Computed values

| crystal | space group | system | method | result | experimental value |
|---|---|---|---|---|---|
| GaSiO2 | P1 | - | r²SCAN | cell volume per atom 16.5 A^3/atom | - |
| NbNi2As3 | Pnma | - | r2SCAN+rVV10 | total magnetic moment per atom 0.00 μB per atom | - |
| ZnNi3O4 | Pm-3m | - | HSE06 | calculated minimum direct energy gap 3.66 eV; crystal density 6.85 g cm⁻³; formation energy ΔEcp relative to the most competing phases 36 meV per atom | - |
| SnSiO4 | Cmcm | - | r2SCAN+rVV10 | cell volume per atom 11.6 A^3/atom | - |
| ZrTiMn2Ge2 | Pmc21 | - | r²SCAN | enthalpy of formation -0.61 eV atom⁻¹ | - |
| MgSnSe | Cm | - | r2SCAN+rVV10 | calculated VBM–CBM gap 0.00 eV | - |
| La3As4 | C2/m | - | r2SCAN+rVV10 | enthalpy of formation -1.54 eV atom⁻¹ | - |
| CoMn2WO6 | R3 | - | r2SCAN+U | cell volume per atom 11.3 A^3/atom | - |
| Sc2GaTiO5 | Cm | - | r2SCAN+U | formation energy ΔEcp relative to the most competing phases 43 meV per atom | - |
| GeTc2O6 | P42/mnm | - | HSE06 | calculated VBM–CBM gap 2.49 eV | - |
| FeSeCl7 | P1 | - | r2SCAN+U+rVV10 | calculated VBM–CBM gap 2.62 eV | - |
| ZrReN2(1 1 2) surface | Pnma | - | PBEsol | surface energy σ 1.64 J/m2 | - |
| Sr2O(O3) | Cmcm | (1 1 1) surface plane | r²SCAN | work function φ 4.59 eV | - |
| Sr6Ni3O11 | Immm | - | r²SCAN | calculated VBM–CBM gap 0.11 eV | - |
| Sr3IrO5 | C2/c | - | r²SCAN | total magnetic moment per atom 0.00 μB per atom | - |
| TcNiSi2 | P21/m | - | r²SCAN | enthalpy of formation -0.42 eV atom⁻¹ | - |
| Ni2Pd7Sb | C2/m | double counting: fixed, bands: r2scan, kelvin: 600 | r2SCAN+DMFT at 600 K with a fixed double counting | magnetic-ion contribution to the states at the poorer edge of the DMFT gap (0 if there is no gap or a wide band sets it) 0.00 % | - |
| Tl2BaGeTe4(1 1 0) surface | P-421c | - | r²SCAN | surface energy σ 0.17 J/m2 | - |
| GeAs2S5 | P21/c | - | r2SCAN+rVV10 | enthalpy of formation -0.25 eV atom⁻¹ | - |
| LaPtAu | P-62m | pair: Au Pt | a learned potential, in random cells that it relaxed and DFT didn't | ordering energy from a machine-learning potential, with cells relaxed by the potential rather than by DFT 49 meV per atom | - |
| aragonite calcium carbonate(1 0 2) surface | Pnma | - | r²SCAN | surface energy σ 0.56 J/m2 | CaCO3 (R-3c): surface energy 0.23 J/m² (single crystal, solid-vapour) |
| Gd2Ni2O5 | P21/m | - | r2SCAN+U | enthalpy of formation -2.60 eV atom⁻¹ | - |
| Hf6V2Ge | P-62m | - | r²SCAN | enthalpy of formation -0.11 eV atom⁻¹ | - |
| Fe7CoB16 | Pm | - | r²SCAN | bulk modulus B0 322 GPa | - |
| InNbRuS5 | P1 | - | r2SCAN+rVV10 | crystal density 4.93 g cm⁻³; formation energy ΔEcp relative to the most competing phases 83 meV per atom; E_coh 4.81 eV atom⁻¹; density of states at the Fermi level 0.13 per eV per atom | - |
| PtInS4 | P3 | - | r2SCAN+rVV10 | enthalpy of formation -0.50 eV atom⁻¹ | - |
| BiCuInSe4 | C2/m | - | r2SCAN+rVV10 | crystal density 6.29 g cm⁻³; formation energy ΔEcp relative to the most competing phases 94 meV per atom; E_coh 3.25 eV atom⁻¹; density of states at the Fermi level 0.53 per eV per atom | - |
| LiLaGe | P-62m | treated as non-magnetic | r²SCAN | bulk modulus B0 53 GPa | - |
| CuGa3O6 | P21/m | - | r²SCAN | calculated VBM–CBM gap 0.00 eV | - |
| LaMg2GaO5 | I4/mcm | - | r²SCAN | crystal density 5.38 g cm⁻³; formation energy ΔEcp relative to the most competing phases 183 meV per atom; E_coh 5.50 eV atom⁻¹ | - |
| B3 aluminum monophosphide | - | - | LAK | total magnetic moment per atom 0.00 μB per atom | - |
| ε-iron(III) oxyhydroxide | - | - | HSE06 | HSE06-calculated average altermagnetic (AM) splitting of opposite-spin bands 0.100 eV | - |